First-principles data

formula, symmetry, method, bulk modulus B [GPa]
Pd8Ga2Te, C2/m, r²SCAN, 134